Calculated properties

We ran r²SCAN on Y₂ScPtGa₃Ge₂ [Amm2] and found that its interband ε2 (0.5 eV) is 39, its interband ε2 (0.75 eV) is 21, its interband ε2 (1 eV) is 15, its interband ε2 (1.25 eV) is 24, its interband ε2 (1.5 eV) is 25 and its interband ε2 (2 eV) is 21.
We ran r²SCAN on intermetallic ScIr₂Zn [P4/mmm] and found that its interband ε2 (3 eV) is 19 and its interband ε2 (5 eV) is 11.
When intermetallic LaCuIn₆ [P4/mmm] is calculated with r²SCAN, the interband ε2 (3 eV) is 16 and the interband ε2 (5 eV) is 4.3.
When Mg2NiCu [Fm-3m] is calculated with r²SCAN, the interband ε2 (3 eV) is 8.0 and the interband ε2 (5 eV) is 4.3.
We ran r²SCAN on Hf4Ni3Ir [Pm] and found that its interband ε2 (0.5 eV) is 77, its interband ε2 (0.75 eV) is 50, its interband ε2 (1 eV) is 36, its interband ε2 (1.25 eV) is 28, its interband ε2 (1.5 eV) is 24 and its interband ε2 (2 eV) is 22.
When scandium rhodium oxide (Sc₃RhO) [Cmcm] is calculated with r²SCAN, the interband ε2 (3 eV) is 10 and the interband ε2 (5 eV) is 7.2.
When strontium calcium rhodium silicide (SrCaRhSi) [R3m] is calculated with r²SCAN+rVV10, the interband ε2 (3 eV) is 4.6 and the interband ε2 (5 eV) is 3.0.
When platinum rhodium telluride (PtRhTe₂) [Amm2] is calculated with r²SCAN, the interband ε2 (3 eV) is 11 and the interband ε2 (5 eV) is 6.7.
When intermetallic TiCoPdSn [I4̄m2] is calculated with r²SCAN, the interband ε2 (0.5 eV) is 28, the interband ε2 (0.75 eV) is 33, the interband ε2 (1 eV) is 27, the interband ε2 (1.25 eV) is 32, the interband ε2 (1.5 eV) is 26 and the interband ε2 (2 eV) is 20.
When Sc5SiSe5 [C2/m] is calculated with r²SCAN, the interband ε2 (0.5 eV) is 2.5, the interband ε2 (0.75 eV) is 3.0, the interband ε2 (1 eV) is 2.9, the interband ε2 (1.25 eV) is 4.4, the interband ε2 (1.5 eV) is 6.9 and the interband ε2 (2 eV) is 6.9.
We ran r²SCAN on intermetallic Ta₂Ru₃In [P4/mmm] and found that its interband ε2 (3 eV) is 24 and its interband ε2 (5 eV) is 14.
We ran r²SCAN on Pt3AuB [C2/m] and found that its interband ε2 (0.5 eV) is 71, its interband ε2 (0.75 eV) is 52, its interband ε2 (1 eV) is 33, its interband ε2 (1.25 eV) is 25, its interband ε2 (1.5 eV) is 20 and its interband ε2 (2 eV) is 16.
We ran r²SCAN on intermetallic SrYPd₁₀ [Pmmm] and found that its interband ε2 (3 eV) is 11 and its interband ε2 (5 eV) is 5.5.
When magnesium nickel germanide (MgNiGe) [Pnma] is calculated with r²SCAN, the interband ε2 (0.5 eV) is 45, the interband ε2 (0.75 eV) is 46, the interband ε2 (1 eV) is 45, the interband ε2 (1.25 eV) is 33, the interband ε2 (1.5 eV) is 22 and the interband ε2 (2 eV) is 14.
When intermetallic YTiFe₄ [F4̄3m] is calculated with r²SCAN, the interband ε2 (0.5 eV) is 29, the interband ε2 (0.75 eV) is 39, the interband ε2 (1 eV) is 54, the interband ε2 (1.25 eV) is 34, the interband ε2 (1.5 eV) is 38 and the interband ε2 (2 eV) is 26.
When zirconium platinum copper silicide (ZrPtCuSi₂) [I4̄m2] is calculated with r²SCAN, the interband ε2 (0.5 eV) is 35, the interband ε2 (0.75 eV) is 48, the interband ε2 (1 eV) is 31, the interband ε2 (1.25 eV) is 20, the interband ε2 (1.5 eV) is 18 and the interband ε2 (2 eV) is 22.
We ran r²SCAN on intermetallic Y₂CuAg [P4/mmm] and found that its interband ε2 (0.5 eV) is 72, its interband ε2 (0.75 eV) is 51, its interband ε2 (1 eV) is 30, its interband ε2 (1.25 eV) is 13, its interband ε2 (1.5 eV) is 7.2 and its interband ε2 (2 eV) is 6.4.
We ran r²SCAN on HfAu4Zn5 [P4/mmm] and found that its interband ε2 (3 eV) is 13 and its interband ε2 (5 eV) is 5.0.
When intermetallic HfRhIrIn [F4̄3m] is calculated with r²SCAN, the interband ε2 (3 eV) is 17 and the interband ε2 (5 eV) is 16.
When intermetallic La₃Rh₇Pd₂ [R3̄m] is calculated with r²SCAN, the interband ε2 (0.5 eV) is 92, the interband ε2 (0.75 eV) is 72, the interband ε2 (1 eV) is 45, the interband ε2 (1.25 eV) is 41, the interband ε2 (1.5 eV) is 38 and the interband ε2 (2 eV) is 25.
We ran r²SCAN on intermetallic Mg₅WRh₆ [Immm] and found that its interband ε2 (0.5 eV) is 72, its interband ε2 (0.75 eV) is 35, its interband ε2 (1 eV) is 33, its interband ε2 (1.25 eV) is 30, its interband ε2 (1.5 eV) is 24 and its interband ε2 (2 eV) is 24.
When Cu [Fm-3m] is calculated with r²SCAN, the interband ε2 (3 eV) is 6.8 and the interband ε2 (5 eV) is 7.2.
When tin telluride (Sn₅Te₇) [P3̄m1] is calculated with r²SCAN+rVV10, the interband ε2 (3 eV) is 23 and the interband ε2 (5 eV) is 4.7.
We ran r²SCAN on intermetallic YCu₂Al [Fm3̄m] and found that its interband ε2 (0.5 eV) is 15, its interband ε2 (0.75 eV) is 29, its interband ε2 (1 eV) is 29, its interband ε2 (1.25 eV) is 23, its interband ε2 (1.5 eV) is 19 and its interband ε2 (2 eV) is 14.
When intermetallic MnFe₂Zn [P4/mmm] is calculated with r²SCAN, the interband ε2 (3 eV) is 11 and the interband ε2 (5 eV) is 6.9.
When intermetallic Nb₁₄MoPd [P4/mmm] is calculated with r²SCAN, the interband ε2 (3 eV) is 17 and the interband ε2 (5 eV) is 17.
We ran r²SCAN on intermetallic Sc₄Al₃ [P6/mmm] and found that its interband ε2 (3 eV) is 6.6 and its interband ε2 (5 eV) is 11.
We ran r²SCAN on intermetallic SrLaSn₆ [P4/mmm] and found that its interband ε2 (3 eV) is 8.9 and its interband ε2 (5 eV) is 5.5.
When ZrNi6In [P4/mmm] is calculated with r²SCAN, the interband ε2 (0.5 eV) is 38, the interband ε2 (0.75 eV) is 46, the interband ε2 (1 eV) is 51, the interband ε2 (1.25 eV) is 49, the interband ε2 (1.5 eV) is 45 and the interband ε2 (2 eV) is 26.
We ran r²SCAN on Lu2OsPd [P4/mmm] and found that its interband ε2 (3 eV) is 10 and its interband ε2 (5 eV) is 12.
When SrCaAu3 [Cmcm] is calculated with r²SCAN, the interband ε2 (0.5 eV) is 56, the interband ε2 (0.75 eV) is 21, the interband ε2 (1 eV) is 13, the interband ε2 (1.25 eV) is 13, the interband ε2 (1.5 eV) is 18 and the interband ε2 (2 eV) is 10.
We ran r²SCAN on nickel gallium arsenide (Ni₆GaAs) [P4/mmm] and found that its interband ε2 (3 eV) is 9.4 and its interband ε2 (5 eV) is 8.9.